According to r2SCAN+SOC, the (100) surface of Nb2Si (space group I4/mcm) (12.3 Å film) has a density of states N(E) averaged over approximately EF ± 0.2 eV of 0.813 states/eV per atom.
According to DFT-PBEsol, the (110) surface of HfAs (space group Cmcm) (10.0 Å film) has a density of states N(E) averaged over approximately EF ± 0.2 eV of 0.522 states/eV per atom.
According to DFT-PBEsol, V3WCr (space group C2/m, monoclinic) has a density of states N(E) averaged over approximately EF ± 0.2 eV of 1.013 states/eV per atom.
At the DFT (r2SCAN) level, PtCuAl3 (space group P3m1, trigonal) shows a density of states N(E) averaged over approximately EF ± 0.2 eV of 0.187 states/eV per atom.